Simulation summary

formula, symmetry, system, method, remark, result
ZrHfO4, Pc, "Al_Hf–W_Hf, polar orthorhombic phase, Hf and Zr in alternate (001) planes, charge -2, spin 3/2, about C1 symmetry, nucleus: Zr with 7 O at 2.05 to 2.29 Å, 3.42 Å from the atom with the most spin", PBEsol on HSE06 geometries, not checked against measurements, quadrupole interaction constant eQV_zz/h for zirconium-91 -17.3 MHz
monoclinic ZrO2, -, "Al_Zr–Hf_Zr, charge 0, spin 1/2, about C1 symmetry, nucleus: Zr with 7 O at 2.05 to 2.32 Å, 2.32 Å from the atom with the most spin", PBEsol on HSE06 geometries, "a lower, rearranged state exists", quadrupole interaction constant eQV_zz/h for zirconium-91 -34.5 MHz; local spin population from Voronoi analysis -0.011 electrons